Simulation summary

## trigonal TaMoS2Se2 (P3m1, no. 156)
vdW-DF-cx results
DOS near EF (about ±0.4 eV): 0.359 states/eV per atom

## orthorhombic Sc2AlN3 (Immm, no. 71)
r²SCAN results
theoretical Eg: 0.88 eV

## orthorhombic ordered Ba0.5Sr0.5Zr0.5Ti0.5O3 (Pmmm, no. 47)
PBEsol results
cell volume per atom: 13.3 Å^3/atom

## tetragonal KMgP (P4/nmm, no. 129), neutral missing potassium atom, 24-atom supercell, elemental reference states
r²SCAN results
remark: doubtful: it includes the strain energy of another functional's geometry
E_form: 2.13 eV

## La2Si3O9 (P63/m), Ga substituting for Si, 1 in 6
LDA results
energy of substitution: 5.51 eV

## In2TeSe (Pmn21), sheet, 2 layers
r2SCAN+D3(BJ) results
energy of cleavage: 0.24 J m-2

## rutile TiO2 (P42/mnm, no. 136), palladium on the titanium site, 12.5% Pd doping
r²SCAN results
unit cell dimension a: 4.601 Å
unit-cell parameter c: 2.975 Å
mean dopant–neighbour distance over the 6 closest atoms: 1.996 Å
volume change per atom: 0.429 %

## NbMoN2 (P63/mmc)
MACE-MPA-0 (machine-learned potential) results
cell volume per atom: 10.4 Å^3/atom